Simulation summary

## BaCaTl in I4mm, tetragonal
PBEsol results
mass per unit volume: 5.62 g/cm3
D(E_F): 0.83 per eV per atom

## SSiTi in P4/nmm, tetragonal
r2SCAN results
atomic volume: 15 Å^3/atom

## F6Rb2Si in Fm-3m, cubic
r2SCAN results
enthalpy of formation: -3.4 eV atom⁻¹
experiment: formation enthalpy -2838 kJ/mol, or -3.268 eV/atom (single crystal, 298 K)

## BaCd2 in Imma
r2SCAN+rVV10 results
atomic volume: 31 Å^3/atom